DFT results

| formula | symmetry | system | theory | result | expt. |
|---|---|---|---|---|---|
| trigonal Hf2Sn3S2Se8 | P3m1, trigonal | under biaxial strain of +4.5% in the (0001) plane | HSE06+D3 | lattice constant a 3.923 Å; lattice constant c 30.55 Å; density 5.748 g/cm³; mean distance to the nearest neighbour 2.692 Å; shortest distance from Sn to its first shell of neighbours 2.641 Å; longest distance from Sn to its first shell of neighbours 2.730 Å | - |
| monoclinic Cu4ZnHgGe2S2Se6 | Cm, monoclinic | - | DFT (r2SCAN) | lattice constant a 11.01 Å; lattice constant b 7.943 Å; lattice constant c 7.916 Å; density 5.771 g/cm³; mean distance to the nearest neighbour 2.344 Å; β of the conventional cell 90.36 ° | - |
| tetragonal ScMnAsO | P4/nmm, tetragonal | spin spiral, turn angle 90° | DFT-PBEsol | lattice constant a 3.684 Å; lattice constant c 8.173 Å; density 5.713 g/cm³; mean distance to the nearest neighbour 2.230 Å | - |
| orthorhombic Al5N3PAs | Imm2, orthorhombic | under biaxial strain of -1% in the (010) plane | DFT (r2SCAN) | lattice constant a 3.436 Å; lattice constant b 3.493 Å; lattice constant c 23.10 Å; density 3.388 g/cm³; mean distance to the nearest neighbour 2.054 Å; shortest distance from As to its first shell of neighbours 2.333 Å | - |
| tetragonal PbHg4S5 | I4/mmm, tetragonal | at 0.5 GPa | DFT (r2SCAN) | lattice constant a 4.001 Å; lattice constant c 27.55 Å; density 8.810 g/cm³; mean distance to the nearest neighbour 2.711 Å; shortest distance from S to its first shell of neighbours 2.668 Å; longest distance from S to its first shell of neighbours 2.862 Å | - |
| tetragonal BaAu2AlSn | P4/nmm, tetragonal | at 2 GPa | DFT (r2SCAN) | lattice constant a 4.746 Å; lattice constant c 10.59 Å; density 9.428 g/cm³; mean distance to the nearest neighbour 2.817 Å; shortest distance from Au to its first shell of neighbours 2.535 Å; longest distance from Au to its first shell of neighbours 2.904 Å | - |
| Sr3LaRuZnO8 | Amm2 | +1.6% biaxial strain in the (100) plane | DFT (r2SCAN) | lattice constant a 5.492 Å; lattice constant b 5.636 Å; lattice constant c 12.79 Å; density 5.838 g/cm³; mean distance to the nearest neighbour 2.131 Å; shortest distance from O to its first shell of neighbours 1.922 Å | - |
| monoclinic ordered InP0.5As0.5 | Pm, monoclinic | under biaxial strain of +0.5% in the (100) plane | DFT (r2SCAN) | lattice constant a 7.327 Å; lattice constant b 4.269 Å; lattice constant c 10.45 Å; density 5.115 g/cm³; mean distance to the nearest neighbour 2.584 Å; shortest distance from P to its first shell of neighbours 2.557 Å | - |
| Al2Ga2N3As | P3m1 | -3.6% uniaxial strain along [0001] | DFT (r2SCAN) | lattice constant a 3.364 Å; lattice constant c 10.77 Å; density 4.883 g/cm³; mean distance to the nearest neighbour 1.950 Å; shortest distance from As to its first shell of neighbours 2.270 Å; longest distance from As to its first shell of neighbours 2.388 Å | - |
| cubic Ti6In2O | Fm-3m, cubic | - | DFT (r2SCAN) | lattice constant a 8.340 Å; density 6.102 g/cm³; mean distance to the nearest neighbour 2.343 Å | - |
| trigonal ZnS | P3m1, trigonal | at 6 GPa | hybrid DFT (HSE06) | lattice constant a 3.749 Å; lattice constant c 67.36 Å; density 4.342 g/cm³; mean distance to the nearest neighbour 2.296 Å; shortest distance from S to its first shell of neighbours 2.295 Å; longest distance from S to its first shell of neighbours 2.299 Å | ZnS (phase not stated) at ambient pressure: density = 4.06 g/cm³ (298 K) |
| Fe2MnPt | Fm-3m | - | DFT (r2SCAN) | lattice constant a 5.980 Å; density 11.23 g/cm³; mean distance to the nearest neighbour 2.590 Å | - |
| cubic IrRu7 | Fm-3m, cubic | - | DFT (r2SCAN) | lattice constant a 7.595 Å; density 13.64 g/cm³; mean distance to the nearest neighbour 2.685 Å | - |
| trigonal MgZn5Se2Te4 | P3m1, trigonal | +2.25% strain applied along the [1-100] axis | hybrid DFT (HSE06) | lattice constant a 4.328 Å; lattice constant c 21.02 Å; density 5.042 g/cm³; mean distance to the nearest neighbour 2.587 Å; shortest distance from Te to its first shell of neighbours 2.640 Å; longest distance from Te to its first shell of neighbours 2.795 Å | - |
| tetragonal MnReIr8 | P4/m, tetragonal | parallel spins | DFT-PBEsol | lattice constant a 6.026 Å; lattice constant c 3.816 Å; density 21.32 g/cm³; mean distance to the nearest neighbour 2.674 Å | - |
| monoclinic MoCo2NiSi5 | Cm, monoclinic | +0.5% strain applied along the [001] axis | DFT (r2SCAN) | lattice constant a 12.73 Å; lattice constant b 3.796 Å; lattice constant c 5.442 Å; density 5.767 g/cm³; mean distance to the nearest neighbour 2.316 Å; shortest distance from Ni to its first shell of neighbours 2.307 Å | - |